laitakarite (Bi4Se3) was studied in r²SCAN (remark: doubtful: it includes the strain energy of another functional's geometry), where its formation energy per atom equals -0.30 eV atom⁻¹.
monoclinic Ca3MgPBiI2 in Pm was studied in r²SCAN+rVV10, where its formation energy per atom equals -1.41 eV atom⁻¹.
Within LAK, orthorhombic Ta2PtPd in Cmmm is found to have a formation energy per atom of -0.41 eV atom⁻¹.
Within HSE06, orthorhombic Y4AsSb3 in Cmmm is found to have a formation energy per atom of -1.49 eV atom⁻¹.
monoclinic Pd5Sn in C2 was studied in LDA (remark: doubtful: it includes the strain energy of another functional's geometry), where its formation energy per atom equals -0.34 eV atom⁻¹.
monoclinic Li2YLuSeS3 in Pm was studied in vdW-DF-cx, where its formation energy per atom equals -2.02 eV atom⁻¹.
ScAgPtZn in F-43m was studied in HSE06, where its formation energy per atom equals -0.69 eV atom⁻¹.
rhombohedral Co2NiSn2 in R3m was studied in PBEsol, where its formation energy per atom equals 0.11 eV atom⁻¹.
tetragonal Cu2ScAlS4 in I-42m was studied in PET-OMat-S (machine-learned potential), where its formation energy per atom equals -0.99 eV atom⁻¹.
Within PBEsol, CaSnSe2 in R-3m is found to have a formation energy per atom of -1.20 eV atom⁻¹.
Within PBEsol, orthorhombic Ni5AuSn2 in Amm2 is found to have a formation energy per atom of -0.14 eV atom⁻¹.
monoclinic Ta2VCo2Mo in C2/m was studied in r²SCAN+rVV10, where its formation energy per atom equals -0.07 eV atom⁻¹.